Computed values

crystal & space group & case & functional & remark & result \\
\hline
NbTa2Si2 & P4/mbm & (100) facet, 6.7 Å film & r2SCAN & - & density of states within about 0.2 eV of the Fermi energy 0.905 states/eV per atom \\
Co8VNbTi6 & I4/mmm & - & r2SCAN & doubtful: the run may have ended in a false, metastable or unconverged electronic or spin state & density of states within about 0.4 eV of the Fermi energy 0.812 states/eV per atom; spin polarisation near the Fermi level 17.33 %; largest local magnetic moment (spin contribution) 1.536 Bohr magnetons \\
Cd5HgS3Se3 & Cm & Zn substituting for Cd (site 1 of 5), 1 in 15 & r2SCAN & - & energy of substitution -0.2 eV \\
AlCoIrMn & F-43m & (110) facet, 6.2 Å film & PBEsol+DMFT & - & largest long-lived d-shell local moment in the paramagnetic state 3.692 Bohr magnetons; max. d-shell μ_inst 3.831 Bohr magnetons \\
Pb4SnS5 & I4/m & (110) surface, 19.7 Å film & PET-OMat-S (machine-learned potential) & - & surface energy σ 0.2 J m⁻² \\
SrHgO2 & R-3m & (11-20) surface, 11.5 Å film & PBEsol & - & conduction band minimum below the vacuum level 2.3 eV \\
InTeS & Cmcm & P substituting for Te, 1 in 12 & r2SCAN & - & lattice parameter a 3.999 angstrom; lattice constant b 14.29 angstrom; unit-cell edge length c 5.531 angstrom; ⟨d_NN⟩ (dopant site, 4-fold coordination) 2.640 angstrom; lattice volume change on a per-atom basis -1.493 % \\
Po & Pm-3m & (111) facet, 11.4 Å film & PBEsol & doubtful & density of states within about 0.2 eV of the Fermi energy 0.928 states/eV per atom \\
Nb2TiSi6 & C222 & (001) facet, 19.7 Å film & HSE06 & - & vacuum work function 4.0 eV \\
X1-Lu2SiO5 & - & Mn replacing Si, 1 in 4 & r2SCAN+rVV10 & - & total spin magnetic moment of the cell 3 Bohr magnetons; largest local magnetic moment (spin contribution) 2.380 Bohr magnetons \\
Ca5SrSe6 & C2/m & As replacing Se (site 1 of 2), 1 in 18 & HLE17 & doubtful: differences from other cells or methods may come from unequal k-meshes, smearings or other settings & largest local magnetic moment (spin contribution) 0.383 Bohr magnetons \\
Sn2Zn2Ba3 & C2/m & - & r2SCAN & - & density of states within about 0.4 eV of the Fermi energy 0.560 states/eV per atom \\
SnGe12Si3 & P3m1 & neutral vacancy on the Ge sublattice (site 11 of 12), 64-atom cell, from the pure elements & r2SCAN+SOC & doubtful: it includes the strain energy of another functional's geometry & E_form 2.6 eV \\
Zr3InN2 & P63/mmc & neutral N vacancy, 36-atom cell & SG4 & - & density of states within about 0.4 eV of the Fermi energy 0.494 states/eV per atom \\
Ni2CoTe2 & Ibam & (010) facet, 10.4 Å film & HSE06 & doubtful: it includes the strain energy of another functional's geometry & surface energy σ 0.4 J m⁻² \\
BiZnPd5 & P4/mmm & Sb replacing Bi, 1 in 4 & PBEsol & - & density of states within about 0.4 eV of the Fermi energy 0.539 states/eV per atom \\
Ti2HfC & Cmmm & (100) facet, 11.4 Å film & PBEsol & - & surface energy σ 2.1 J m⁻² \\
YNi4Zn8 & C2/m & - & r2SCAN+rVV10 & - & density of states within about 0.4 eV of the Fermi energy 0.490 states/eV per atom \\
Pt4ScMgSi2 & Amm2 & neutral vacancy on the Si sublattice (6-fold site), 24-atom cell & mBEEF & - & density of states within about 0.4 eV of the Fermi energy 0.379 states/eV per atom \\
Au2Pd3Sr & P6/mmm & neutral antisite Au on the Pd sublattice, 36-atom cell, from the pure elements & HSE06 & doubtful: it includes the strain energy of another functional's geometry & E_form -0.2 eV \\
AlWO4 & C2/m & Rh replacing Al, 1 in 6 & LAK & doubtful: it includes the strain energy of another functional's geometry & energy of substitution 5.7 eV \\
Zn2GeSi2O8 & P-1 & neutral vacancy on the O sublattice (site 2 of 4), 26-atom cell, from the pure elements & SevenNet-0 (machine-learned potential) & - & E_form 4.6 eV \\
Zn2Sn2PBi3 & C2 & - & PBEsol & - & E_form 0.1 eV atom⁻¹ \\
Mn2PbI6 & C2/m & sheet, 1 layer & r2SCAN+rVV10 & - & cleavage energy E_cl 0.2 J m⁻² \\